DFT results

crystal, symmetry, system, functional, remark, result
amorphous InGaZnO4, -, "Ga atom (neighbours O at 1.79, 1.85 and 1.90 Å; nearest metal Ga at 3.00 Å; 1.89 Å from the defect) with the most spin in its sphere at an O vacancy (charge +1; the missing O was bonded to 1 In, 1 Ga and 2 Zn; nearest metals Ga at 1.9 Å, Zn at 2.2 Å, Zn at 2.3 Å, In at 2.4 Å and Zn at 3.3 Å)", LAK on r2SCAN geometries, a learned potential made the glass; it may ionize in a larger cell; this form is never the stable one in HSE06, net s spin on the atom (in its PAW sphere) 0.088 electrons; net p spin on the atom (in its PAW sphere) 0.099 electrons; net d spin on the atom (in its PAW sphere) 0.007 electrons
(101) twin interface in TiSi2 (C54 structure), -, with a the shortest axis and c the longest, DFT-r2SCAN, not checked against measurements, work of separation 3.55 J/m²
4H-SiC, P63mc, "Ba on C's site, on the 2b site with 4 Si neighbours at a mean 1.88 Å", DFT-HSE06, -, "distance from the Ba atom to its nearest neighbour, Si (charge -1) 2.76 Å; displacement of the Ba atom from the lattice site (charge -1) 0.07 Å; distance from the Ba atom to its nearest neighbour, Si (charge -2) 2.78 Å; displacement of the Ba atom from the lattice site (charge -2) 0.04 Å"
the reaction SiH2N(C(CH3)(NCH3))(CH3)* → SiHN(C(CH3)(NCH3))(CH3)* + H* on Si-terminated IrSi(011) (axes b < a < c), -, -, RPBE//rev-vdW-DF2, not checked against measurements, reaction energy (each species adsorbed separately) -0.44 eV